Simulation summary

Compound; Space group; System; Theory; Remark; Result
an extra Ru atom in amorphous HfO2; -; charge +2, mean over cells' lowest sites; r2SCAN; "this method missed its lab check; a learned potential made the glass"; nearest-neighbor distance of Ru 2.04 Å
low-density amorphous InGaZnO4 (5.24 g/cm³); -; "O atom (neighbours Zn at 1.90 Å (which has 4 O), In at 2.08 Å (4 O), Zn at 2.16 Å (4 O), In at 2.23 Å (5 O); 3.98 Å from the defect) at an O vacancy (charge +2; the missing O was bonded to 3 In and 1 Zn; nearest metals In at 2.4 Å, In at 2.6 Å, Zn at 2.8 Å, In at 3.2 Å and Zn at 3.3 Å)"; HSE06 on r²SCAN geometries; "such values missed their lab check; a learned potential made the glass; includes a lasting rearrangement of the glass"; "oxygen-17 quadrupolar coupling C_Q 3.62 MHz; electric field gradient asymmetry parameter 0.60"
H/Si(100)-(2×1) (1 ML, one H per dimer atom); -; "N atom (in C9H24HfN3; bonded to 2 C and Hf; one of 3 alike) of the adsorbed product of the step Si-H* + Hf(NEtMe)4 → Si-Hf(NEtMe)3* + HNEtMe, adsorption density 0.85 nm⁻²"; PBEsol ΔSCF on r²SCAN+rVV10 geometries; "not checked against measurements; the product may have lower forms"; N 1s BE shift with respect to N attached to 2 C and one Hf in gas-phase tetrakis(ethylmethylamino)hafnium -0.05 eV
α-cristobalite SiO2(101) with 4.9 single silanols per nm²; -; "surface O atom (bonded to Si, and to Si of the adsorbate; 0.1 Å above the adsorbate-free surface's top heavy atom) beside the adsorbed product of the step O-H* + Si2H6 → O-SiH3* + SiH4, coverage 0.61 per nm²"; r²SCAN on r²SCAN+rVV10 geometries; the product may have lower forms; "ground-state Bader charge of O -1.64 e; atoms-in-molecules (AIM) charge on O with the core vacancy present and its charge counted -0.91 e"
non-crystalline In–Ga–Zn oxide with [In]:[Ga]:[Zn] = 2:1:1; -; "In atom (neighbours O at 2.06, 2.09, 2.13, 2.23 and 2.26 Å; nearest metal Ga at 3.04 Å; 2.41 Å from the defect) at an O vacancy (charge +1; the missing O was bonded to 3 In and 1 Zn; nearest metals In at 1.9 Å, Zn at 2.2 Å, In at 2.3 Å, In at 2.4 Å and Ga at 3.3 Å)"; LAK on r²SCAN geometries; "a learned potential made the glass; this form is never the stable one in HSE06"; "spin-up minus spin-down s-electron count in the atomic PAW sphere 0.017 electrons; p spin population ρp inside the atom's PAW sphere 0.018 electrons; d contribution to the atomic spin moment inside the PAW sphere 0.011 electrons"
a-Si3N4 slab terminated by NH2 (4.3 nm⁻²) and NH (4.3 nm⁻²); -; "reaction [C4H8O]* + Mo(CO)6 → [C4H8O]Mo(CO)5* + CO at a full inhibitor layer of butanal (bound by butanal → C4H8O*; 0.9 per nm²), 1.16 nm² supercell"; optB88-vdW//r²SCAN+rVV10; "not checked against measurements; its edge-sharing tetrahedra may be unusually reactive; one patch of a glass that a learned potential made; the slab has a lower form"; reaction energy from the separated reactants to the adsorbed products 1.11 eV
adsorbed H2O on fluorinated bixbyite-phase In2O3(111) with an F density of 10.1 nm⁻²; -; non-dissociative adsorption, θ = 0.56 nm⁻²; rev-vdW-DF2//r²SCAN+rVV10; "not checked against measurements; one of several forms of this termination; a bond of the surface opens"; E_slab+ads − E_slab − E_ads,free -1.21 eV
reaction Ru(cymene)(tmm)* → Ru(CH2C(CH)CH2)(cymene)* + H* on Ru(0001) precovered with 5.0 H per nm²; -; 1.59 nm² cell, cymene: p-cymene, tmm: trimethylenemethane; rev-vdW-DF2; "this method missed its lab check on clean surfaces' barriers; the search may have missed a lower arrangement of the layer; any barrier to entering the layer is left out"; apparent activation energy relative to the gas-phase reactant -0.98 eV
non-crystalline In–Ga–Zn oxide with [In]:[Ga]:[Zn] = 1:3:2; -; "Ga atom (bonded to 4 O; 3.89 Å from the defect) at interstitial H (charge -1; as a hydroxyl; nearest metals Zn at 2.5 Å, In at 2.7 Å, Ga at 2.8 Å, In at 2.8 Å and In at 3.0 Å)"; r2SCAN; "such values missed their lab check; a learned potential made the glass; metals trap two of the electrons, and in HSE06 such forms are almost never as stable as charge +1; includes a lasting rearrangement of the glass"; "⁷¹Ga C_Q -14.1 MHz; electric field gradient asymmetry parameter 0.66"
wurtzite GaN with 16.7% B on the cation sublattice; -; (0001) film, +1% epitaxial strain, one Ga40B8N48 SQS supercell; LDA; "not checked against measurements; linear only in small strains"; stiffened longitudinal acoustic velocity along c 8.28 km/s
tetragonal (P42/nmc) ZrO2 with La on 12.5% of the cation sites and compensating vacancies on 3.12% of the O sites, with the dopants clustered on neighbouring sites; -; supercell of Zr28La4O62, σij = 0 for all components; r²SCAN+rVV10; "not checked against measurements; the tetragonal cell is distorted, and is tetragonal only on average; the atoms moved further after the cell was relaxed, which leaves some stress"; "Hill bulk modulus, BH 188 GPa; Hill-averaged shear modulus 74 GPa"
m-phase HfO2 (P21/c) containing lanthanum at 6.25% and tungsten at 3.12% of all cations; -; stress-free, Hf29La2WO64 SQS supercell, one configuration; PBEsol; not checked against measurements; calculated Eg (counting any defect levels) 2.48 eV
H-covered Si(001)-2×1; -; reaction SiH2(g) + H* → SiH3* (insertion in a surface bond) at a surface Ge atom next to Ge, 2.36 nm² surface cell; ωB97M-V//r²SCAN+rVV10; "not checked against measurements; a structure isn't fully relaxed"; reaction energy from separated reactants to product -2.82 eV
hydroxylated m-ZrO2(-111) with 4.5 × 10¹⁴ bridging OH/cm²; -; "tetrakis(dimethylamido)hafnium adsorbed on a full inhibitor layer of butanethiol (bound by BuSH + OH* → C4H9S* + H2O; 3.0 per nm²), less one molecule per cell,, 1.33 nm² supercell"; optB88-vdW//r²SCAN+rVV10; not checked against measurements; molecular adsorption energy (negative if bound) -1.53 eV
non-crystalline In–Ga–Zn oxide with [In]:[Ga]:[Zn] = 3:2:1; -; "metal with the most spin at an O vacancy holding one H (charge 0; with one electron trapped on metals)"; HSE06 on r²SCAN geometries; "not checked against measurements; a learned potential made the glass; this method's Ga and In couplings were 30 to 70% too small in two measured radicals; the isotropic part lacks core polarization; such forms are almost never the stable ones; most sites may ionize in a larger cell"; "isotropic ¹¹⁵In hyperfine coupling (mean over 4 sites where that is In) 3810 MHz; minimum isotropic ¹¹⁵In hyperfine coupling constant among 4 sites where that atom is In 2266 MHz; maximum isotropic ¹¹⁵In hyperfine coupling constant among 4 sites where that atom is In 5352 MHz; scatter (1σ) of the isotropic ¹¹⁵In hyperfine coupling (over 4 sites where that is In) 1586 MHz"
the reaction CH3NCH2* → CH3N* + CH2* on Si-terminated CoSi2(111); -; -; harmonic transition-state theory on optB88-vdW//rev-vdW-DF2; the same calculation in rev-vdW-DF2 missed its lab check on barriers; "lg(k_fwd/s⁻¹) at 200 °C 3.2; lg(k_fwd/s⁻¹) at 300 °C 5.0; lg(k_fwd/s⁻¹) at 400 °C 6.3; log10 of the reverse rate coefficient in s⁻¹ per surface site at 300 °C, for unit coverages of the reacting species 5.3; log10 of the reactive sticking coefficient at 300 °C -1.0"
scission of surface-bound SiH2CH3 into surface-bound CH3 and SiH2 on the Ni/Si termination of NiSi(111); -; -; optB88-vdW//rev-vdW-DF2; not checked against measurements; reaction energy for separately adsorbed reactants and products -0.40 eV
InP (F-43m) with Si on 3.12% of the In sites (6.1×10²⁰ cm⁻³); -; periodic array of neutral dopants, at the undoped r2SCAN+rVV10 lattice; r2SCAN; the same calculation in HSE06 missed its lab check; change in the electron optical mass on including SOC (rigid bands of the undoped host filled with as many electrons) 1 %
amorphous HfO2 with 6.7 OH/nm²; -; tris(dimethylamino)(methyl)silane adsorbed, supercell area 1.19 nm², p_gas = 10 Pa; transition-state theory on ωB97M-V//r²SCAN+rVV10; "not checked against measurements; one patch of a glass that a learned potential made"; common logarithm of the fraction of sites occupied by the intact molecule at equilibrium at 250 °C, disregarding reactions -4.6
corundum (Al2O3); -; H in an interstitial position adjacent to a Mg substitutional on Al, charge -1, spin 1/2, about C3 symmetry, nucleus: O with 3 Al at 1.82 to 1.91 Å and 1 Mg at 1.99 Å, 2.1 Å from the atom with the most spin, mean of 3 alike; PBEsol on HSE06 geometries; "this charge is never the stable one; the sign means little, as η is near 1"; oxygen-17 quadrupole coupling constant (QCC) 1.99 MHz
YPdGa2; Cmcm; geometry optimized at the r²SCAN level, axis convention a < c < b; LAK; -; average Fermi velocity 6.44 ×10⁵ m/s
amorphous In-Ga-O with In:Ga = 2:1; -; "O atom (bonded to 2 In and 1 Ga; to 3 In and 1 Ga without the defect; 2.19 Å from the defect) at interstitial H (charge -1; as a hydroxyl; nearest metals Ga at 2.4 Å, In at 2.6 Å, In at 2.6 Å, Ga at 2.8 Å and In at 2.9 Å)"; r2SCAN; "not checked against measurements; a learned potential made the glass; metals trap two of the electrons, and in HSE06 such forms are almost never as stable as charge +1; without the cell's charged background, about 0.2 eV higher per unit of positive charge; with the core hole its sign may differ"; "initial-state O 1s binding energy relative to the average for oxygen in the defect-free film 0.04 eV; initial-state O 1s core-level binding energy shift relative to the same atom in the defect-free structure 0.19 eV"
bare Cu(111) following nitrogen adsorption, 6.1 × 10¹⁴ cm⁻² N added; -; 0.66 nm² surface cell; r²SCAN+rVV10; a rebuilt layer, which a real surface needn't reach; "mean Bader charge of added N bonded to 5 Cu -1.21 e; d_N-Cu (avg.), added N bound to 5 Cu 1.958 Å"
wurtzite Al0.67Sc0.33N with Y on 8.33% of the cation sites; -; (0001) film at -3% biaxial strain, one quasi-random Al28Sc16Y4N48 cell; PBEsol; the same calculation in r2SCAN+rVV10 missed its lab check; electromechanical coupling factor kt² 11.1 %